Within PBEsol+SOC, Ga3Lu in Pm-3m, #221 (remark: doubtful) is found to have an avg. Fermi velocity vF of 6.967 10⁵ m/s. KBiHf2Se6 in P4/mmm was studied in MACE-MPA-0 (machine-learned potential), where its E_f equals -0.86 eV atom⁻¹. AlInCu2O4 in P-3m1, #164 (+3.6% uniaxial strain along [1-100]) was studied in GGA-PBE, where its average strain perpendicular to the loading direction equals -0.890 %. Within PET-OMAD-S (machine-learned potential), PtIrMo4Nb2 in Pm, #6 (+0.8% uniaxial strain along [010]) is found to have an atomic volume of 15.7 Å^3/atom. SnTiS4 in Imma, #74 (at 1 GPa) was studied in GGA-PBEsol, where its a-axis lattice constant equals 6.814 angstrom, its b-axis length equals 7.241 angstrom, its unit cell dimension c equals 10.06 angstrom, its density ρ equals 3.946 g/cc, its mean nearest-neighbour distance equals 2.449 angstrom and its distance from tin to the closest atom in its first coordination shell equals 2.534 angstrom. A two-dimensional (2D) nanosheet of Bi2ZnS4 was studied in HSEsol, where its calculated smallest direct gap equals 2.001 eV. Experiment gives unstrained SiC (3C, F-43m) a static permittivity of 9.7 (300 K). 3C-SiC in F-43m, #216 (+2% biaxial strain in the (111) plane) was studied in GGA-PBE, where its static dielectric constant κ equals 10.6. Within rSCAN, MoAl in Cmmm (+4.5% uniaxial strain along [100]) is found to have a density of states within about 0.2 eV of the Fermi energy of 0.593 states/eV per atom.